DFT-r2SCAN run on a-W₀.₅₁Zr₀.₁₃B₀.₃₆ (remark: a learned potential made the glass; this method failed its lab check) finished: total thermal conductivity at 100 K = 1.62 W/mK, total thermal conductivity at 150 K = 2.31 W/mK, total thermal conductivity at 200 K = 2.97 W/mK, total thermal conductivity at 250 K = 3.63 W/mK, total thermal conductivity at 400 K = 5.56 W/mK, total thermal conductivity at 500 K = 6.85 W/mK
r²SCAN with HSE06's shift run on melt-quenched amorphous HfZrOx (Hf:Zr = 67:33) (remark: a learned potential made the glass) finished: calculated Tauc optical gap = 5.256 eV, RI at 633 nm = 2.118
DFT-r2SCAN run on a-Zr₀.₅Pt₀.₃Cu₀.₁₂B₀.₀₈ (remark: a learned potential made the glass) finished: gravimetric density = 10.290 g cm⁻³, mean coordination number ⟨r⟩ = 11.757, mean nearest-neighbour bond distance = 2.935 Å, ΔE_form = -0.641 eV atom⁻¹
DFT-r2SCAN run on a-Co₀.₅₉Ga₀.₀₇B₀.₂₉C₀.₀₅ (remark: a learned potential made the glass) finished: harmonic lattice specific heat C_V at 500 K = 0.530 kJ/(kg K), harmonic lattice specific heat C_V at 600 K = 0.543 kJ/(kg K)
r²SCAN+rVV10 run on melt-quenched amorphous Hf₀.₅₃Mg₀.₄₇O₁.₅₃ (remark: a learned potential made the glass) finished: harmonic lattice specific heat C_V at 500 K = 0.432 kJ/(kg K), harmonic lattice specific heat C_V at 600 K = 0.446 kJ/(kg K)
r²SCAN+rVV10 run on melt-quenched amorphous Ge₀.₁₄Si₀.₂Se₀.₅S₀.₁₆ (remark: a learned potential made the glass) finished: specific mass = 3.25 g cm⁻³
r²SCAN+rVV10 run on melt-quenched amorphous As₀.₁₇Se₀.₈₃ (remark: a learned potential made the glass) finished: harmonic lattice specific heat C_V at 100 K = 0.229 kJ/(kg K), harmonic lattice specific heat C_V at 150 K = 0.269 kJ/(kg K), harmonic lattice specific heat C_V at 200 K = 0.288 kJ/(kg K), harmonic lattice specific heat C_V at 250 K = 0.298 kJ/(kg K), harmonic lattice specific heat C_V at 300 K = 0.304 kJ/(kg K), harmonic lattice specific heat C_V at 400 K = 0.310 kJ/(kg K)
r²SCAN+rVV10 run on melt-quenched amorphous Al₀.₆₁Zr₀.₃₁Hf₀.₀₈O₁.₆₉₅ (remark: a learned potential made the glass; this method failed its lab check; its conductivities tend to be low) finished: AF thermal conductivity at 600 K = 1.35 W/mK
r²SCAN+rVV10 run on melt-quenched amorphous Si-H-N (19 at.% H and 18 at.% N, balance Si, 2.310 g/cc) (remark: a learned potential made the glass; this method failed its lab check; its conductivities tend to be low) finished: AF thermal conductivity at 100 K = 0.379 W/mK, AF thermal conductivity at 150 K = 0.515 W/mK, AF thermal conductivity at 200 K = 0.599 W/mK, AF thermal conductivity at 250 K = 0.652 W/mK, AF thermal conductivity at 400 K = 0.730 W/mK, AF thermal conductivity at 500 K = 0.753 W/mK
r²SCAN with HSE06's shift run on amorphous In64Sn36 oxide (remark: a learned potential made the glass) finished: RI at 633 nm = 2.121
r²SCAN with HSE06's shift run on melt-quenched amorphous HfZrOx (Hf:Zr = 58:42) (remark: a learned potential made the glass) finished: calculated Tauc optical gap = 5.173 eV, RI at 633 nm = 2.151
r²SCAN+rVV10 run on melt-quenched amorphous HfZrOx (Hf:Zr = 60:40) (remark: a learned potential made the glass) finished: average Hf Born effective charge Z* = 5.07 e, average O Born effective charge Z* = -2.55 e, average Zr Born effective charge Z* = 5.14 e